Calculated properties

r2SCAN meta-GGA predicts that an H atom (of a hydroxyl; nearest O at 0.982 and 1.71 Å; its O has Ga at 1.85 Å (which has 4 O), Ga at 1.99 Å (5 O)) at interstitial H (charge +1; as a hydroxyl; nearest metals Ga at 2.3 Å, Zn at 2.5 Å, Zn at 2.6 Å, Ga at 2.6 Å and Zn at 2.8 Å) in amorphous InGaZnO₄ cooled from the melt at 270 K/ps (remark: such values missed their lab check, which had only other elements; a learned potential made the glass; includes a lasting rearrangement of the glass) has an electric quadrupole coupling constant C_Q of the ²H nucleus of 0.233 MHz and an asymmetry parameter η of the electric field gradient tensor of 0.12.